Calculations on a neutral Sb-on-Al antisite in AlSb (Cmc21) (under +1.2% of biaxial strain in the (11-20) plane, 32-atom cell, Al-rich) with PET-OMat-S (machine-learned potential) yield a formation energy of 1.68 eV.
With DFT (PBEsol), we obtain for a neutral lead-on-cadmium antisite defect (PbCd) in CdPbTe2 (R-3m, no. 166) (28-atom simulation cell, with respect to the elemental phases) a formation energy of -0.16 eV.
With DFT (PBEsol), we obtain for the neutral lithium interstitial (Li_i) in cubic AlF3 (32-site supercell, μ_F at the F-rich limit) a formation energy of 2.27 eV.
Calculations on a neutral S vacancy (site 3 of 3) in Mo2S3Se (P3m1) (24-atom cell, from the pure elements) with PBE+D3(BJ) yield a formation energy of 3.44 eV.
With PET-OMat-S (machine-learned potential), we obtain for a neutral native sodium interstitial (Na_i) in CoMnNa2As2 (P-4m2, no. 115) (24-atom simulation cell, with respect to the elemental phases) a formation energy of 1.64 eV.
With WC, we obtain for a neutral native bismuth interstitial (Bi_i) in Laves phase Bi2Cs (24-site supercell, μ_Cs at the Cs-rich limit) (remark: doubtful: it includes the strain energy of another functional's geometry) a formation energy of 2.81 eV.
Calculations on a neutral Sc-on-Ca antisite in CaScPt4 (F-43m) (24-atom cell, from the pure elements) with PET-MAD-S 1.6 (machine-learned potential) yield a formation energy of -0.62 eV.
Calculations on a neutral Si-on-Pd antisite in MnP-type PdSi (Pnma) (32-atom cell, Si-rich) with DFT (PBEsol) yield a formation energy of 1.55 eV.